Computed values

compound  space group  case  functional  remark  result
amorphous form of In2O3  -  H on metal at interstitial H (charge -1)  LAK on r2SCAN geometries  such values missed their lab check, which had only other elements; a learned potential made the glass; some sites aren't minima in HSE06; some sites include a lasting rearrangement of the glass; most sites probably have a lower form  size of the quadrupole coupling C_Q of ²H, mean over the 3 sites where it's bonded to 3 In 0.031 MHz
monoclinic hafnium oxide  -  complex formed by C incorporated on the O sublattice and Sn incorporated on the Hf sublattice (C_O–Sn_Hf), on the O site with 3 Hf neighbours at a mean 2.08 Å, net spin 0 μB at charge +2 and 1 μB at charge +1, in a metastable form at charge +2  HSE06  one charge is never the lowest (negative U)  offset ΔQ of the potential energy curve minima for charge states +2 and +1 3.04 amu^½ Å; largest single-atom relaxation between charge states +2 and +1 0.23 Å
outward migration of C at the C54-phase TiSi2(131) surface with mixed Si/Ti termination  -  axes a < b < c, 1.4 C atoms/nm², from its most stable site 2.15 to 4.3 Å deep to that up to 2.15 Å deep  BEEF-vdW on rescaled rev-vdW-DF2 geometries  not checked against measurements  overall energy barrier without zero-point correction 0.60 eV
dissociation of adsorbed Si3H8 to adsorbed SiH3SiH2 and SiH3 on Si-terminated HfSi(210) (lattice constants b < c < a)  -  -  harmonic transition-state theory on r2SCAN+rVV10//rev-vdW-DF2  the same calculation in rev-vdW-DF2 missed its lab check on barriers  log10 of the fraction of gas-phase collisions with the surface that lead to reaction at 300 °C 0.0
sinoite (disilicon dinitride oxide)  -  Cu incorporated on the Si sublattice (Cu_Si), net spin 3 μB at charge 0 and 2 μB at charge -1  r2SCAN + one-dimensional multiphonon theory with HSE06 coupling  from an extrapolated curve; near or past the s-wave limit, so it only shows fast capture; depends on where the coupling is taken; such values missed their lab check badly, and real capture can be far faster  hole trapping cross-section at 300 K, direct multiphonon mechanism, trap charge -1 before capture 1e-12 cm²
purple plague  Fm-3m, cubic  P at an interstitial site (P_i), most stable site, P takes a site of Au and pushes that atom out, P next to 8 Al, host Au displaced off the lattice sites, P taken from PH3 with release of H2  RPBE on rescaled r2SCAN geometries  not checked against measurements; the lowest interstitial has a host atom off its site, which may take a high barrier to reach; in the undisturbed crystal it would dissolve less, bind to vacancies more strongly and perhaps move faster  E_sol (no ZPE) 1.99 eV; energy of solution corrected for zero-point vibrations using r2SCAN frequencies 1.80 eV
the reaction Ni(CH2CHCH2)(Cp)* → Ni(Cp)* + CH2CHCH2* on Al/Ni-terminated NiAl(110) precovered with 5.3 CH3 per nm²  -  0.94 nm² cell  rev-vdW-DF2  DFT didn't follow the whole path  stretched Ni-C bond length in the TS geometry (bond breaking) 1.97 Å; absolute value of the transition-state imaginary frequency, frozen slab 127 1/cm; q_ads(TS), net Bader charge -0.12 e; ZPE correction to E_a,fwd -0.06 eV
MFM capacitor at V = 0 (film: Pca21 ZrO2 (001), both electrodes: W (110))  -  8 cation planes thick, bcc W strained to fit the film, abrupt single-domain model, polarization counted from cubic fluorite, with 1/2 O removed and 1/2 F added for each outermost cation at its top interface  TASK on r2SCAN+rVV10 geometries  not checked against measurements; such voltages were far off in lab checks, mostly with the wrong sign  built-in potential V_bi (n-type Schottky barrier at the top electrode minus that at the bottom, at D = 0) -0.27 V
gaseous SnCl4(SMe2)  -  name: tetrachloro(dimethyl sulfide)tin  binary-encounter-Bethe (BEB) theory on Hartree-Fock orbitals with an ωB97M-V threshold  this method missed its lab check  peak total electron-impact ionisation cross-section 24.0 Å²
α-quartz silica  -  Ir at an interstitial site (Ir_i), charge +2, spin 1/2, about C1 symmetry, nucleus: O with 2 Si at 1.63 to 1.66 Å and 1 Ir at 2.47 Å, 2.47 Å from the atom with the most spin  r2SCAN on HSE06 geometries  in a test radical the isotropic part was over 25% off the all-electron value  a_iso(¹⁷O) -75.6 MHz; anisotropic ¹⁷O hyperfine coupling constant b (A∥ = a + 2b) -11.9 MHz
4H-silicon carbide  -  S incorporated on the Si sublattice (S_Si), 4H polytype, charge -1, Cs symmetry, atom: the defect's S, with 3 C as neighbours  HSE06 at r2SCAN's lattice  -  highest local vibrational mode (LVM) frequency with only this atom allowed to move (96-site supercell, single-k-point sampling) 360 1/cm
surface step H2O* → OH* + H* on the Si-terminated (011) facet of MnP-structured RhSi (axis convention b < a < c) at 12.6 Si/nm² precoverage  -  1.58 nm² cell  harmonic transition-state theory on RPBE//rev-vdW-DF2  the surface itself rearranges; the layer rearranges into a higher form than its reference, and a lower one may exist; the search may have missed a lower arrangement of the layer  log10 of the forward rate constant in s⁻¹ at 200 °C 11.9; log10 of the forward rate constant in s⁻¹ at 300 °C 12.1; log10 of the forward rate constant in s⁻¹ at 400 °C 12.2; log10 of the reverse rate constant in s⁻¹ at 300 °C, per site at unit coverages 2.1; log10 of the fraction of gas-phase collisions with the surface that lead to reaction at 300 °C -4.6
InP(110) + 24.5 O/nm² (adsorbed on the bare surface)  -  removal of one surface atom as In(g), 1.47 nm² cell  HSE06//r2SCAN+rVV10  not checked against measurements; a rebuilt layer, which a real surface needn't reach; an upper bound  E_removal (easiest site found, any ligands from the surface) 5.28 eV
2H-aluminum nitride  -  complex formed by Hf incorporated on the Al sublattice and H at an interstitial site (Hf_Al–H_i), charge -1, spin 1/2, about C1 symmetry, nucleus: Al with 4 N at 1.87 to 1.90 Å, 5.38 Å from the atom with the most spin  DD-PBE0 on HSE06 geometries  -  ²⁷Al nuclear quadrupole coupling constant (NQCC) 2.52 MHz; spin density integrated over the atom's Voronoi cell 0.009 electrons
the reaction CNH* → NH* + C* on Al/Cu-terminated θ-CuAl2(101)  -  -  rev-vdW-DF2  not checked against measurements; the surface itself rearranges  Δ_rE for separately adsorbed species -0.63 eV
hexagonal lanthanum oxide  P-3m1, trigonal  complex formed by Zr incorporated on the La sublattice and a vacant O site (Zr_La–Va_O), charge +2, spin 1/2, on the O site with 4 La at a mean 2.39 Å, about C3v symmetry, nucleus: La with 7 O at 2.35 to 2.93 Å, 3.82 Å from the atom with the most spin, mean of 6 alike  HSE06  -  spin density integrated over the atom's Voronoi cell 0.002 electrons; d-orbital spin population in the atom's PAW sphere 0.001 electrons